Q: What does SevenNet-l3i5 (machine-learned potential) give for the (11$\bar{2}$0) surface of CrIr$_{2}$Pd (R$\bar{3}$m) (13.4 Å film)?
A: The E$_{surf}$ is 2.12 J/m².

Task: estimate the SevenNet-0 (machine-learned potential) result for the (100) surface of AgAlTe2 (Pmn21) (8.8 Å film).
Answer: E$_{surf}$ 0.11 J/m²

Q: What does hybrid DFT (HSE06) give for the (110) surface of Y$_{5}$NiAu$_{4}$ (P4/mmm) (5.0 Å film) (remark: doubtful: it includes the strain energy of another functional's geometry)?
A: The E$_{surf}$ is 1.01 J/m².

Task: estimate the HISS result for the (100) surface of Rh$_{2}$Ge (Pnma) (5.4 Å film) (remark: doubtful: it includes the strain energy of another functional's geometry).
Answer: E$_{surf}$ 2.08 J/m²

Task: estimate the PET-OMAD-S (machine-learned potential) result for the (110) surface of LaAsP (P2$_{1}$/c) (10.1 Å film).
Answer: E$_{surf}$ 0.90 J/m²

Q: What does r2SCAN+SOC give for the (110) surface of RuSn (Pm$\bar{3}$m) (18.1 Å film)?
A: The E$_{surf}$ is 0.98 J/m².

Task: estimate the r2SCAN+rVV10 result for the (110) surface of MnFe$_{3}$PtPd (Pmm2) (8.5 Å film) (remark: doubtful: it includes the strain energy of another functional's geometry).
Answer: E$_{surf}$ 2.11 J/m²

Q: What does DFT (r2SCAN) give for the (100) surface of Ba2SnBi2 (Cmc21) (7.0 Å film)?
A: The E$_{surf}$ is 0.54 J/m².

Task: estimate the DFT (LDA) result for the (110) surface of MnPt$_{2}$Al (P4/mmm) (16.1 Å film) (remark: not the ground state; doubtful: it includes the strain energy of another functional's geometry).
Answer: E$_{surf}$ 2.01 J/m²

Q: What does SevenNet-0 (machine-learned potential) give for the (001) surface of RbBeF$_{3}$ (P2$_{1}$2$_{1}$2$_{1}$) (6.3 Å film)?
A: The E$_{surf}$ is 0.16 J/m².

Q: What does DFT (r2SCAN) give for the (0001) surface of Fe$_{9}$PtPd$_{2}$ (P$\bar{3}$m1) (6.4 Å film) (remark: doubtful: it includes the strain energy of another functional's geometry)?
A: The E$_{surf}$ is 1.99 J/m².

Task: estimate the DFT (r2SCAN) result for the (110) surface of HfPd$_{2}$In (P4/mmm) (4.7 Å film).
Answer: E$_{surf}$ 1.17 J/m²

Task: estimate the hybrid DFT (HSE06) result for the (0001) surface of Ag$_{6}$Al (R$\bar{3}$) (7.0 Å film) (remark: doubtful: it includes the strain energy of another functional's geometry).
Answer: E$_{surf}$ 0.83 J/m²

Task: estimate the hybrid DFT (HSE06) result for the (010) surface of Ga$_{4}$N$_{2}$PAs (Cm) (5.3 Å film) (remark: doubtful: it includes the strain energy of another functional's geometry).
Answer: E$_{surf}$ 0.45 J/m²

Q: What does PET-MAD-S 1.6 (machine-learned potential) give for the (010) surface of Rb$_{2}$CaBr$_{4}$ (C2/m) (10.8 Å film)?
A: The E$_{surf}$ is 0.32 J/m².

Q: What does PET-OMat-S (machine-learned potential) give for the (0001) surface of Co$_{3}$Ga$_{4}$ (R$\bar{3}$m) (6.4 Å film)?
A: The E$_{surf}$ is 1.28 J/m².

Task: estimate the hybrid DFT (HSE06) result for the (001) surface of CaRhSn$_{2}$ (Cmcm) (7.5 Å film) (remark: doubtful: it includes the strain energy of another functional's geometry).
Answer: E$_{surf}$ 0.98 J/m²

Task: estimate the GAM result for the (100) surface of AgSn$_{5}$ (Cmmm) (5.0 Å film) (remark: doubtful: it includes the strain energy of another functional's geometry).
Answer: E$_{surf}$ 0.25 J/m²

Q: What does hybrid DFT (HSE06) give for the (11$\bar{2}$0) surface of FrRhF$_{6}$ (R$\bar{3}$) (4.0 Å film)?
A: The E$_{surf}$ is 0.07 J/m².

Task: estimate the DFT (r2SCAN) result for the (001) surface of ScIrO$_{4}$ (P2$_{1}$/c) (7.0 Å film).
Answer: E$_{surf}$ 1.36 J/m²

Task: estimate the DFT (r2SCAN) result for the (100) surface of TaCo$_{2}$Ni (I$\bar{4}$m2) (5.4 Å film) (remark: doubtful).
Answer: E$_{surf}$ 2.90 J/m²

Task: estimate the hybrid DFT (HSE06) result for the (100) surface of Hf$_{3}$Si (I$\bar{4}$) (10.8 Å film) (remark: doubtful: it includes the strain energy of another functional's geometry).
Answer: E$_{surf}$ 2.06 J/m²

Q: What does DFT-PBEsol give for the (100) surface of LaIr$_{2}$Ga$_{2}$ (P4/nmm) (4.3 Å film)?
A: The E$_{surf}$ is 1.37 J/m².

Task: estimate the PET-OMat-S (machine-learned potential) result for the (001) surface of YCu$_{3}$P$_{2}$ (C2/m) (6.3 Å film).
Answer: E$_{surf}$ 0.86 J/m²

Task: estimate the PET-OMat-S (machine-learned potential) result for the (11$\bar{2}$0) surface of Sr$_{2}$AsCl (R$\bar{3}$m) (4.5 Å film).
Answer: E$_{surf}$ 0.51 J/m²

Task: estimate the PET-OMat-S (machine-learned potential) result for the (11$\bar{2}$0) surface of GaAl$_{4}$AsSb$_{4}$ (R3m) (4.3 Å film).
Answer: E$_{surf}$ 0.43 J/m²

Task: estimate the rev-vdW-DF2 result for the (110) surface of Sc2RuNi (Fm-3m) (8.9 Å film) (remark: doubtful: it includes the strain energy of another functional's geometry).
Answer: E$_{surf}$ 1.91 J/m²

Q: What does DFT (LDA) give for the (100) surface of Fe$_{3}$Ir (Pmmn) (8.0 Å film) (remark: doubtful: it includes the strain energy of another functional's geometry)?
A: The E$_{surf}$ is 3.29 J/m².

Q: What does DFT-PBEsol give for the (001) surface of Sc$_{5}$Sb$_{4}$Te (I4/m) (8.7 Å film)?
A: The E$_{surf}$ is 0.61 J/m².

Q: What does GAM give for the (100) surface of Cd$_{5}$Se$_{4}$Te (I$\bar{4}$) (4.9 Å film) (remark: doubtful: it includes the strain energy of another functional's geometry)?
A: The E$_{surf}$ is 0.46 J/m².

Q: What does r2SCAN+D3(BJ)-ATM give for the (010) surface of Li$_{2}$NbO$_{3}$ (C2/m) (8.8 Å film)?
A: The E$_{surf}$ is 1.97 J/m².

Task: estimate the DFT-PBEsol result for the (100) surface of CdHgZnS$_{3}$ (P2$_{1}$) (12.0 Å film).
Answer: E$_{surf}$ 0.33 J/m²